We ran HSE06 hybrid DFT on a substitutional P impurity at the O site (PO) in monoclinic hafnium(IV) oxide (space group P21/c, monoclinic) (4-fold Hf-coordinated O site, mean distance 2.20 Å, total magnetic moment 0 μB for q = +5 and 1 μB for q = +4, metastable configuration for q = +5) (remark: it has rearranged away from the named sites; one charge is never the lowest (negative U); an unsure charge correction) and found that its ΔQ (+5/+4) is 6.80 amu^½ Å and its maximum ionic displacement between the +5 and +4 charge states is 0.87 angstrom.